An In atom (bonded to 6 O; 4.00 Å from the defect) at an O vacancy (charge +2; the missing O was bonded to 2 In and 1 Ga; nearest metals In at 2.5 Å, In at 2.6 Å, Ga at 2.6 Å, Ga at 3.2 Å and Zn at 3.2 Å) in melt-quenched amorphous InGaZnO4 (quench rate 3 K/ps) was studied in DFT-r2SCAN (remark: such values missed their lab check, which had only other elements; a learned potential made the glass), where its nuclear quadrupole interaction constant C_Q(¹¹⁵In) equals 250 MHz and its η_Q equals 0.37.